First-principles data

crystal	symmetry	case	functional	result
Mg2YGa4 (001)	C2/c	5.7 Å thin film	PBEsol	surface energy per unit area 0.96 J m⁻²
AgIn2SbTe2 (100)	Cmc21	13.7 Å thin film	PBEsol	electron affinity χ 4.08 eV